Relaxed structures from a DFT study of interstitial Na in MgZnSe2 (P-4m2)

They can include metastable forms and reference structures, such as a clean host or a free molecule. Learned potentials proposed many of the starting structures, and made any amorphous part.

A periodic cell (Mg12NaSe24Zn12, charge +1), relaxed in r2SCAN+rVV10:
49
Lattice="-4.0806 -8.1612 -5.8158 4.0806 -8.1612 5.8158 -8.1612 4.0806 5.8158" pbc="T T T"
Zn -6.117 -6.176 -2.932
Zn -2.043 -10.372 -2.753
Zn -2.027 -5.96 -2.761
Se -5.96 -4.084 -1.639
Se -6.136 -8.163 -1.502
Se -2.064 -8.162 -1.495
Se -2.02 -3.968 -1.465
Se -2.081 -12.356 -1.443
Mg -7.925 -4.093 -0.155
Mg 0.001 -12.268 0.015
Mg -4.116 -8.174 0.036
Mg -4.06 -4.074 0.05
Se 0.025 -14.331 1.515
Se -0.027 -10.201 1.475
Se -8.189 -6.103 1.527
Se -4.108 -6.125 1.531
Se -0.059 -6.106 1.511
Na -10.209 -4.091 1.476
Se -8.176 -2.076 1.52
Se -4.091 -2.028 1.54
Se -0.002 -2.005 1.548
Se -4.117 -10.213 1.553
Zn 1.992 -6.128 2.84
Zn -2.046 -10.156 2.868
Zn -6.134 -6.112 2.919
Zn -2.078 -6.116 2.923
Zn -6.121 -2.051 2.921
Zn -2.063 -2.032 2.934
Zn -6.143 -10.207 2.954
Se 1.844 -8.163 4.205
Se -6.151 -8.152 4.296
Se -2.108 -8.16 4.292
Se -6.129 -4.081 4.297
Se -2.061 -4.076 4.294
Se -6.124 -0.016 4.305
Se -6.135 -12.248 4.384
Mg 3.823 -8.178 5.667
Mg -4.126 -8.158 5.834
Mg -0.108 -8.154 5.846
Mg -8.156 -4.062 5.813
Mg -4.092 -4.081 5.824
Mg -8.126 0.024 5.849
Mg -4.095 -0.017 5.838
Mg -0.069 -4.092 5.863
Se -4.071 -6.117 7.358
Se -0.022 -6.126 7.378
Se -4.09 -2.052 7.367
Zn -6.151 -6.108 8.645
Zn -2.049 -6.124 8.774

A periodic cell (Mg24NaSe48Zn24, charge +1), relaxed in r2SCAN+rVV10:
97
Lattice="0 8.1612 11.6317 8.1612 -12.2419 0 8.1612 12.2419 0" pbc="T T T"
Mg 4.076 -4.09 0.002
Mg 8.163 -4.087 0.004
Mg 12.234 -4.09 0.005
Mg 8.211 -0.003 0.013
Mg 12.185 -0.005 0.015
Mg 8.164 4.079 -0.001
Mg 12.235 4.077 0.001
Mg 8.163 8.154 0.005
Se 8.173 -10.225 1.525
Se 8.153 -6.131 1.527
Se 4.073 -2.017 1.523
Se 8.158 -2.045 1.528
Se 12.243 -2.047 1.528
Na 2.038 -0.001 1.476
Se 4.075 2.012 1.521
Se 8.159 2.037 1.524
Se 12.25 2.036 1.524
Se 4.08 6.108 1.531
Se 8.153 6.118 1.529
Se 12.243 6.119 1.528
Se 8.173 10.225 1.527
Zn 6.117 -6.128 2.912
Zn 10.194 -6.071 2.886
Zn 6.134 -2.038 2.921
Zn 10.202 -2.037 2.912
Zn 6.136 2.028 2.92
Zn 10.206 2.024 2.899
Zn 14.275 2.033 2.919
Zn 6.116 6.115 2.914
Zn 10.199 6.058 2.882
Zn 6.108 10.207 2.92
Zn 2.051 2.232 3.039
Zn 10.21 10.017 3.047
Se 6.116 -4.083 4.285
Se 10.197 -4.068 4.296
Se 2.043 0.01 4.29
Se 6.129 -0.005 4.297
Se 10.199 -0.004 4.287
Se 14.274 -0.001 4.296
Se 10.204 4.048 4.279
Se 6.111 4.069 4.287
Se 14.294 4.073 4.288
Se 6.12 8.162 4.284
Se 2.041 4.189 4.37
Se 10.2 8.046 4.357
Mg 8.154 -4.078 5.817
Mg 4.096 0.02 5.821
Mg 8.171 -0.012 5.826
Mg 12.228 -0.009 5.823
Mg 8.164 4.041 5.8
Mg 12.242 4.045 5.8
Mg 8.124 8.141 5.847
Mg 12.273 8.139 5.847
Mg 4.08 8.166 5.815
Mg 8.146 12.265 5.817
Mg 4.114 4.097 5.864
Mg 16.29 4.098 5.863
Se 12.246 2.027 7.348
Se 8.172 6.078 7.323
Se 12.226 6.078 7.325
Se 8.183 10.217 7.312
Se 12.221 10.215 7.313
Se 8.162 -6.1 7.372
Se 8.165 -2.051 7.359
Se 4.081 2.042 7.355
Se 8.158 2.024 7.35
Se 4.075 6.143 7.371
Se 4.071 10.193 7.357
Se 8.162 14.286 7.355
Zn 6.094 -1.996 8.682
Zn 10.199 -2.039 8.749
Zn 6.125 2.034 8.735
Zn 10.203 2.037 8.721
Zn 6.145 6.067 8.694
Zn 10.198 6.094 8.724
Zn 14.252 6.065 8.695
Zn 6.143 10.249 8.672
Zn 10.203 10.208 8.722
Zn 6.116 14.279 8.733
Zn 10.203 14.279 8.733
Zn 2.038 6.121 8.755
Se 6.273 8.163 9.996
Se 14.128 8.159 10
Se 6.116 -0.006 10.114
Se 10.202 0.001 10.113
Se 2.039 4.077 10.117
Se 6.118 4.073 10.121
Se 10.199 4.066 10.113
Se 14.282 4.071 10.123
Se 10.2 8.153 10.075
Se 6.124 12.236 10.111
Se 10.201 12.239 10.107
Se 2.037 8.162 10.192
Mg 4.316 8.157 11.479
Mg 16.082 8.161 11.486
Mg 8.162 0.001 11.626
Mg 4.08 12.242 11.626

A periodic cell (Mg12NaSe24Zn12, charge +1), relaxed in r2SCAN+rVV10 with forces of up to 0.11 eV/Å left:
49
Lattice="-4.0806 -8.1612 -5.8158 4.0806 -8.1612 5.8158 -8.1612 4.0806 5.8158" pbc="T T T"
Mg -4.076 -8.177 -5.794
Zn -6.117 -6.139 -2.914
Zn -2.034 -6.13 -2.896
Se -6.161 -8.182 -1.552
Se -2.035 -12.252 -1.535
Se -2.006 -8.183 -1.543
Se -6.139 -4.108 -1.524
Se -2.018 -4.091 -1.527
Mg -4.086 -8.178 -0.142
Mg -4.073 -4.002 -0.071
Mg 0.002 -8.177 0.005
Mg -8.16 -4.084 0.016
Mg 0.005 -4.092 0.013
Mg -0.092 -12.261 0.084
Se -4.083 -6.053 1.441
Se -4.082 -10.292 1.452
Se 0.033 -10.197 1.544
Se -8.171 -6.137 1.512
Se 0.03 -6.141 1.524
Se -4.083 -2.067 1.548
Se 0.004 -2.059 1.529
Se 0.005 -14.311 1.551
Se -8.149 -2.081 1.567
Zn -6.187 -10.273 2.918
Zn -1.969 -10.273 2.909
Zn 2.064 -10.202 2.948
Na -4.086 -8.162 2.914
Zn -10.202 -6.138 2.896
Zn -6.179 -6.051 2.902
Zn -1.965 -6.08 2.909
Zn 2.052 -6.141 2.925
Zn -2.029 -2.059 2.888
Zn -6.11 -2.038 2.937
Se -6.117 -12.265 4.324
Se 2.05 -8.164 4.315
Se -6.113 -4.074 4.316
Se -2.066 -4.082 4.289
Se -6.124 -0.008 4.309
Se -6.202 -8.163 4.381
Se -1.961 -8.172 4.39
Mg -0.005 -4.177 5.746
Mg -4.083 -4.089 5.839
Mg -4.085 -0.012 5.815
Mg 0.091 -8.168 5.912
Mg -4.089 -8.165 5.975
Se -4.094 -2.043 7.341
Se -4.068 -6.092 7.387
Se -0.004 -6.114 7.367
Zn -2.029 -6.133 8.756

A periodic cell (Mg12NaSe24Zn12, charge +1), relaxed in r2SCAN+rVV10:
49
Lattice="-4.0806 -8.1612 -5.8158 4.0806 -8.1612 5.8158 -8.1612 4.0806 5.8158" pbc="T T T"
Zn -2.097 -10.187 -2.909
Zn -2.074 -6.101 -2.922
Zn -6.147 -6.038 -2.949
Se -2.04 -12.239 -1.552
Se -6.175 -8.083 -1.535
Se -2.062 -8.144 -1.549
Se -6.173 -4.062 -1.513
Se -2.109 -4.078 -1.528
Mg -0.021 -12.246 0
Mg -0.046 -8.162 -0.006
Mg -4.033 -8.043 -0.002
Mg -8.219 -4.064 -0.001
Mg -4.13 -4.056 -0.001
Mg -0.078 -4.068 -0.014
Se -0.035 -14.278 1.519
Se -4.056 -10.189 1.538
Se -0.03 -10.2 1.506
Se -8.224 -6.088 1.532
Se -4.139 -6.071 1.548
Se -0.06 -6.114 1.502
Se -8.208 -2.037 1.516
Se -4.136 -2.029 1.529
Se -0.038 -2.032 1.512
Zn -2.081 -2.028 2.828
Zn -2 -10.192 2.947
Zn 1.983 -10.208 2.91
Zn -2.084 -6.18 2.867
Zn -6.189 -6.123 2.898
Zn 1.913 -6.136 2.937
Zn -6.178 -2.033 2.894
Zn -6.164 -10.205 2.973
Se -6.176 -12.248 4.293
Se -6.157 -8.15 4.284
Se -2.08 -8.159 4.302
Se 1.986 -8.167 4.288
Se -6.2 -4.078 4.26
Se -2.071 -4.135 4.278
Se -6.217 0.006 4.264
Mg -4.124 -8.176 5.814
Mg -0.038 -8.16 5.818
Mg 4.022 -8.147 5.811
Mg -4.222 -4.192 5.801
Mg 0.068 -4.165 5.817
Na -2.083 -2.024 5.811
Mg -4.247 0.087 5.819
Se -4.196 -2.055 7.347
Se -4.138 -6.158 7.354
Se -0.045 -6.141 7.363
Zn -2.1 -6.112 8.718

A periodic cell (Mg12NaSe24Zn12, charge +1), relaxed in HSE06:
49
Lattice="-4.0806 -8.1612 -5.8158 4.0806 -8.1612 5.8158 -8.1612 4.0806 5.8158" pbc="T T T"
Zn -6.118 -6.177 -2.93
Zn -2.044 -10.372 -2.751
Zn -2.028 -5.961 -2.759
Se -5.959 -4.084 -1.634
Se -6.136 -8.163 -1.496
Se -2.064 -8.163 -1.49
Se -2.019 -3.968 -1.46
Se -2.08 -12.357 -1.438
Mg -7.925 -4.092 -0.157
Mg 0.002 -12.267 0.014
Mg -4.115 -8.173 0.034
Mg -4.059 -4.073 0.049
Se 0.025 -14.33 1.51
Se -4.118 -10.212 1.548
Se -0.027 -10.201 1.47
Se -8.19 -6.102 1.522
Se -4.109 -6.124 1.526
Se -0.06 -6.105 1.506
Na -10.209 -4.091 1.476
Se -8.176 -2.075 1.515
Se -4.092 -2.028 1.535
Se -0.002 -2.005 1.542
Zn 1.991 -6.129 2.842
Zn -2.047 -10.157 2.87
Zn -6.135 -6.113 2.921
Zn -2.079 -6.117 2.925
Zn -6.122 -2.051 2.923
Zn -2.063 -2.033 2.936
Zn -6.144 -10.208 2.956
Se 1.844 -8.164 4.21
Se -6.15 -8.152 4.301
Se -2.107 -8.161 4.297
Se -6.128 -4.081 4.302
Se -2.06 -4.077 4.299
Se -6.123 -0.017 4.31
Se -6.134 -12.248 4.389
Mg 3.824 -8.177 5.665
Mg -4.126 -8.158 5.832
Mg -0.107 -8.153 5.845
Mg -8.155 -4.061 5.812
Mg -4.092 -4.081 5.823
Mg -8.126 0.025 5.848
Mg -4.094 -0.016 5.836
Mg -0.068 -4.091 5.862
Se -4.072 -6.116 7.353
Se -0.023 -6.125 7.372
Se -4.091 -2.051 7.362
Zn -6.152 -6.109 8.647
Zn -2.05 -6.125 8.776

A periodic cell (Mg12NaSe24Zn12, net moment 1 μB), relaxed in HSE06:
49
Lattice="-4.0806 -8.1612 -5.8158 4.0806 -8.1612 5.8158 -8.1612 4.0806 5.8158" pbc="T T T"
Zn -6.118 -6.193 -2.954
Zn -2.042 -10.407 -2.712
Zn -2.042 -5.924 -2.723
Se -5.962 -4.093 -1.655
Se -6.127 -8.166 -1.496
Se -2.069 -8.164 -1.5
Se -2.085 -12.419 -1.417
Se -2.028 -3.905 -1.437
Mg -7.91 -4.087 -0.148
Mg -0.007 -12.293 0.016
Mg -8.162 -8.164 0.021
Mg -4.097 -8.169 0.032
Mg -0.02 -8.14 -0.017
Mg -4.07 -4.061 0.047
Mg 0.021 -4.03 0.037
Se -0.028 -10.206 1.446
Se 0.015 -14.351 1.5
Se -4.124 -10.213 1.55
Se -8.17 -6.093 1.515
Se -4.105 -6.116 1.529
Se -0.053 -6.097 1.486
Na -10.2 -4.09 1.507
Se -8.168 -2.077 1.511
Se -4.108 -2.022 1.544
Se 0.003 -1.992 1.545
Zn 1.99 -6.14 2.837
Zn -2.038 -10.16 2.858
Zn -6.133 -6.105 2.918
Zn -2.065 -6.111 2.913
Zn -6.136 -2.053 2.922
Zn -2.058 -2.024 2.913
Zn -6.145 -10.211 2.961
Se 1.848 -8.162 4.198
Se -6.149 -8.151 4.306
Se -2.096 -8.159 4.284
Se -6.128 -4.08 4.317
Se -2.053 -4.071 4.29
Se -6.126 -0.019 4.326
Se -6.132 -12.25 4.396
Mg 3.818 -8.184 5.669
Mg -4.112 -8.17 5.828
Mg -0.094 -8.155 5.839
Mg -4.079 -4.082 5.821
Mg -0.067 -4.102 5.869
Se -4.075 -6.122 7.344
Se -0.049 -6.137 7.382
Se -4.083 -2.048 7.354
Zn -6.163 -6.098 8.641
Zn -2.068 -6.129 8.785

A periodic cell (Mg12NaSe24Zn12, charge +1), relaxed in DD-RSH-CAM:
49
Lattice="-4.0806 -8.1612 -5.8158 4.0806 -8.1612 5.8158 -8.1612 4.0806 5.8158" pbc="T T T"
Zn -6.113 -6.176 -2.931
Zn -2.033 -5.946 -2.756
Zn -2.047 -10.387 -2.747
Se -5.977 -4.086 -1.61
Se -6.134 -8.162 -1.483
Se -2.063 -8.163 -1.507
Se -2.077 -12.367 -1.42
Se -2.017 -3.958 -1.441
Mg -7.944 -4.091 -0.147
Mg 0.003 -12.274 0.021
Mg -4.105 -8.172 0.026
Mg -4.061 -4.069 0.049
Se 0.031 -14.339 1.501
Se -4.114 -10.21 1.531
Se -0.029 -10.201 1.453
Se -8.197 -6.099 1.513
Se -4.111 -6.123 1.51
Se -0.06 -6.106 1.488
Na -10.207 -4.09 1.474
Se -8.184 -2.077 1.507
Se -4.096 -2.025 1.525
Se 0.005 -1.997 1.533
Zn 1.988 -6.132 2.843
Zn -6.142 -10.204 2.948
Zn -2.045 -10.16 2.87
Zn -6.136 -6.114 2.922
Zn -2.08 -6.118 2.924
Zn -6.127 -2.049 2.925
Zn -2.063 -2.032 2.935
Se 1.861 -8.163 4.232
Se -6.15 -8.155 4.317
Se -2.107 -8.164 4.31
Se -6.13 -4.08 4.315
Se -2.059 -4.076 4.312
Se -6.122 -0.014 4.327
Se -6.131 -12.25 4.386
Mg 3.846 -8.176 5.668
Mg -4.124 -8.16 5.833
Mg -0.103 -8.153 5.841
Mg -8.165 -4.062 5.804
Mg -4.091 -4.081 5.823
Mg -4.091 -0.013 5.838
Mg -0.066 -4.095 5.865
Mg -8.125 0.031 5.853
Se -4.078 -6.118 7.339
Se -4.094 -2.05 7.348
Se -0.02 -6.13 7.362
Zn -6.157 -6.105 8.648
Zn -2.053 -6.13 8.768

A periodic cell (Mg12NaSe24Zn12, net moment 1 μB), relaxed in DD-RSH-CAM:
49
Lattice="-4.0806 -8.1612 -5.8158 4.0806 -8.1612 5.8158 -8.1612 4.0806 5.8158" pbc="T T T"
Zn -6.113 -6.197 -2.956
Zn -2.041 -10.416 -2.711
Zn -2.043 -5.915 -2.723
Se -5.962 -4.095 -1.645
Se -6.127 -8.166 -1.477
Se -2.068 -8.164 -1.503
Se -2.084 -12.423 -1.391
Se -2.026 -3.9 -1.411
Mg -7.911 -4.086 -0.149
Mg -0.001 -12.297 0.02
Mg -8.164 -8.16 0.023
Mg -4.092 -8.169 0.027
Mg -0.024 -8.14 -0.022
Mg -4.075 -4.06 0.049
Mg 0.027 -4.026 0.04
Se -0.03 -10.206 1.428
Se 0.024 -14.358 1.487
Se -4.123 -10.211 1.533
Se -8.179 -6.087 1.501
Se -4.106 -6.117 1.513
Se -0.055 -6.097 1.468
Na -10.199 -4.09 1.506
Se -8.177 -2.083 1.498
Se -4.108 -2.021 1.531
Se 0.013 -1.986 1.532
Zn 1.989 -6.136 2.835
Zn -2.038 -10.158 2.858
Zn -6.137 -6.103 2.916
Zn -2.065 -6.113 2.914
Zn -6.14 -2.055 2.922
Zn -2.054 -2.02 2.913
Zn -6.144 -10.213 2.961
Se 1.847 -8.162 4.208
Se -6.149 -8.151 4.317
Se -2.098 -8.159 4.304
Se -6.128 -4.08 4.334
Se -2.053 -4.069 4.302
Se -6.125 -0.019 4.339
Se -6.132 -12.25 4.413
Mg 3.82 -8.185 5.667
Mg -4.116 -8.174 5.83
Mg -0.092 -8.155 5.839
Mg -4.078 -4.082 5.821
Mg -0.071 -4.103 5.872
Se -4.076 -6.123 7.329
Se -4.083 -2.047 7.339
Se -0.049 -6.138 7.369
Zn -6.165 -6.102 8.64
Zn -2.07 -6.127 8.786
